At the r2SCAN+rVV10//rev-vdW-DF2 level, the reaction Ir(C2H4)2(acac)(g) + 3 NH3(g) → Ir(s) + 2 C2H4(g) + 3 HCN(g) + 2 CO(g) + 13/2 H2(g) (acac: acetylacetonate) (remark: this method missed its lab check, putting depositions too far uphill) shows an electronic reaction energy of 10.50 eV, a reaction free energy with each gas at 1 bar (200 °C) of 2.42 eV, a reaction free energy with each gas at 1 bar (300 °C) of 1.09 eV and a reaction free energy with each gas at 1 bar (400 °C) of -0.25 eV.

At the rev-vdW-DF2 level, SiCl₃F* dissociation to SiCl₃* + F* over the Ru/Si-terminated CsCl-type RuSi(110) slab (remark: this method missed its lab check; the path may rise further; only an estimate, as no saddle converged) shows an activation barrier from the adsorbed reactant of 0.70 eV and an energy of the transition state relative to the gas-phase reactant of 0.30 eV.

At the r2SCAN+rVV10 level, CO adsorbed on Si(111), with one Cl on each top Si atom (coverage 0.87 per nm², intact) shows a shortest nonbonded distance from adsorbate O to surface Cl of 3.49 Å and a largest change in C-O bond length on adsorption of 0.000 Å.

At the CCSD(T)//ωB97X-D3(BJ) level, gaseous SiF3(NH3) (name: amminetrifluorosilicon) (remark: not checked against measurements) shows a vertical ionization energy of 8.19 eV, an adiabatic ionization energy of 5.40 eV, a vertical electron affinity of 0.74 eV, an adiabatic electron affinity (the anion is in loosely held pieces) of 2.27 eV and an anion vertical detachment energy (the anion is in loosely held pieces) of 3.54 eV.

According to HSE06, Bi₅ZnK₆ (Pmmn) (r²SCAN geometry, a < c < b setting) (remark: without dispersion, so weakly bound layers or chains may lie too far apart; its Fermi surface is small, so slight doping could change this greatly) has a product ρλ of resistivity and mean free path (constant mean free path, along a) of 56.4 ×10⁻¹⁶ Ω m², a product ρλ of resistivity and mean free path (constant mean free path, along b) of 7190 ×10⁻¹⁶ Ω m², a product ρλ of resistivity and mean free path (constant mean free path, along c) of 14700 ×10⁻¹⁶ Ω m² and a product ρλ of resistivity and mean free path (constant mean free path, from the conductivity's mean over directions) of 167 ×10⁻¹⁶ Ω m².

According to r2SCAN, an O atom (bonded to 1 In and 2 Ga; 3.92 Å from the defect) at interstitial H (charge -1; as a hydroxyl; nearest metals Zn at 2.4 Å, Zn at 2.4 Å, Ga at 2.5 Å, In at 2.9 Å and Ga at 2.9 Å) in a-InGaZnO₄ at a low density of 5.53 g/cm³ (remark: not checked against measurements; a learned potential made the glass; metals trap two of the electrons, and in HSE06 such forms are almost never as stable as charge +1; includes a lasting rearrangement of the glass; without the cell's charged background, about 0.2 eV higher per unit of positive charge; with the core hole its sign may differ) has an initial-state O 1s binding-energy shift (relative to its element's mean in the defect-free film) of 0.01 eV and an initial-state O 1s binding-energy shift (relative to the same atom without the defect) of -0.21 eV.

According to ωB97X-D3(BJ), gaseous TiHCl2⁻ (triplet, anion of: dichlorohydridotitanium) has a lowest Hirshfeld spin population on one Cl atom of 0.02 and a highest Hirshfeld spin population on one Cl atom of 0.04.

According to RPBE at r2SCAN's lattice, C on N's site next to C on Si's site in beta-Si3N4 (P63/m) (charge +2, C1 but nearly Cs symmetry, local vibrational mode: the 3rd highest of 3, shared by the defect's C and C, in a phonon gap) (remark: its lab check passed, but had no case like this; may lie within the host's longitudinal optical band) has a harmonic wavenumber of 736 cm-1.

According to ωB97M-V//ωB97X-D3(BJ), the gas-phase dissociation TaCl5(PH3)⁺ (in loosely held pieces) → TaCl4(PH3)⁺ + Cl (remark: not checked against measurements; DFT may falsely share the charge between the ion's pieces) has a dissociation energy at 0 K of 1.08 eV.

At the r2SCAN ΔSCF on r2SCAN+rVV10 geometries level, an N atom (bonded to H and 2 C) of intact adsorbed imidazole on bare Cu(111) surface (θ = 1.14 nm⁻²) (remark: not checked against measurements; the hole is probably overscreened in this small cell; a charge-transfer final state, so the main line may lie higher) shows a core-level N 1s binding-energy shift (relative to N bonded to H and 2 C in gaseous imidazole, after adding the adsorbate-free surface's work function) of -0.12 eV and a final-state (screening) part of the N 1s shift (relative to N bonded to H and 2 C in gaseous imidazole, after adding the adsorbate-free surface's work function) of -2.23 eV.

At the RPBE//rev-vdW-DF2 level, adsorbed CCO on Rh(211) with preadsorbed O at 16.9 atoms/nm² (1.07 nm² surface supercell) (remark: the same calculation in rev-vdW-DF2 missed its lab check on clean surfaces; the surface itself rearranges; the layer rearranges into a lower form than its reference; may include a further rebuilding of the surface; the layer is metastable) shows a formation energy (against CH4(g), H2O(g) and H2(g)) of 4.29 eV and a change in adsorption energy from the clean surface (positive if weaker) of 0.98 eV.

At the LDA + Landauer transport level, manganese on the Ru sublattice at the Σ3 (112)[11̄0] symmetric tilt grain boundary in RuAl with the CsCl structure (solute coverage 1.15 atoms/nm²) (remark: the same calculation in r2SCAN missed its lab check on pure metals' clean boundaries; what a magnetic solute adds depends strongly on the functional; may not be converged) shows a specific resistance added to the clean boundary's of 0.13 fΩ m², a specific resistance of 0.748 fΩ m², a mean electron reflection probability of 50.5 % and a Landauer conductance per area of 0.6756 ×10¹⁵ S/m².